Simulation summary

compound  symmetry  system  method  result
Ca3PtGa3Ge2  P-62m, hexagonal  -  r²SCAN  unscreened Drude plasma energy 3.41 eV; smallest principal value of unscreened ħω_p 2.97 eV; lowest plasmon frequency 14.05 eV; solar energy absorption of an opaque layer 47 %; luminous transmittance of a 10 nm thick film 17 %; width of the energy range where the principal components of Re ε differ in sign 0.00 eV
CaAu2Zn5  Immm, orthorhombic  -  r²SCAN  electric field gradient Vzz at Ca 2.77 ×10²¹ V/m²; asymmetry parameter η of the Ca EFG tensor 0.09; Ca quadrupolar coupling magnitude 2.73 MHz; highest pure quadrupole resonance frequency of calcium 0.585 MHz
CoTiV4O12  C2, monoclinic  -  HSE  largest absolute integrated magnetization in any Co atomic sphere 2.62 Bohr magnetons; largest absolute integrated magnetization in any V atomic sphere 0.70 Bohr magnetons
ZnCo4Se8  F-43m, cubic  -  r²SCAN  3d orbital population per Zn atom (occupied states) 10; normalized first moment of the occupied Zn 3d projected density of states about EF -7.32 eV; 3d orbital population per Co atom (occupied states) 7.7; normalized first moment of the occupied Co 3d projected density of states about EF -1.59 eV; 4p orbital population per Se atom (occupied states) 4.5; normalized first moment of the occupied Se 4p projected density of states about EF -3.35 eV
BaYON  Pca21, orthorhombic  -  r²SCAN  atomic volume 21.0 A^3/atom
Sr2IrInN  P4/mmm  -  r²SCAN  width of the energy range where the principal components of Re ε differ in sign 0.00 eV; ⟨ε2^inter⟩ (800–2500 nm) 32
Ca4RhAu2  R-3m, rhombohedral  -  r²SCAN  imaginary part of the dielectric constant due to interband transitions at 3 eV 2.9; imaginary part of the dielectric constant due to interband transitions at 5 eV 4.8
AuRhF6  R-3, rhombohedral  -  HSE  calculated minimum direct band gap 1.48 eV
Pt5Al  Cmmm, orthorhombic  -  r²SCAN  Pt 5d projected DOS at the Fermi level (states/eV per Pt atom) 0.94; Al 3p projected DOS at the Fermi level (states/eV per Al atom) 0.11
ThGe2  Cmcm  -  r²SCAN  unscreened Drude plasma energy 3.41 eV; smallest principal value of unscreened ħω_p 2.00 eV; lowest plasmon frequency 15.36 eV; solar energy absorption of an opaque layer 43 %; luminous transmittance of a 10 nm thick film 25 %; width of the energy range where the principal components of Re ε differ in sign 0.00 eV
Ir4PdGa5  P4/mmm, tetragonal  193Ir nuclear gamma resonance (NGR) spectrum  r²SCAN  ⟨δ⟩ relative to Ir metal -1.00 mm/s
Sr2CoO4  Pmmn, orthorhombic  -  r2SCAN+U  atomic volume 13.1 A^3/atom
Mg2CuSi  Amm2  -  r²SCAN  imaginary part of the dielectric constant due to interband transitions at 3 eV 15; imaginary part of the dielectric constant due to interband transitions at 5 eV 4.7
YPd2Ag  Fm-3m, cubic  -  r²SCAN  imaginary part of the dielectric constant due to interband transitions at 0.5 eV 37; imaginary part of the dielectric constant due to interband transitions at 0.75 eV 16; imaginary part of the dielectric constant due to interband transitions at 1 eV 9.1; imaginary part of the dielectric constant due to interband transitions at 1.25 eV 5.8; imaginary part of the dielectric constant due to interband transitions at 1.5 eV 4.1; imaginary part of the dielectric constant due to interband transitions at 2 eV 7.0
SrPdBi  P-6m2  -  r2SCAN+rVV10  electric field gradient Vzz at Sr -0.27 ×10²¹ V/m²; asymmetry parameter η of the Sr EFG tensor 0.00; Sr quadrupolar coupling magnitude 2.01 MHz; highest pure quadrupole resonance frequency of strontium 0.334 MHz; electric field gradient Vzz at Pd 9.88 ×10²¹ V/m²; asymmetry parameter η of the Pd EFG tensor 0.00
Hf2PtN  Cmcm  -  r²SCAN  imaginary part of the dielectric constant due to interband transitions at 3 eV 11; imaginary part of the dielectric constant due to interband transitions at 5 eV 8.8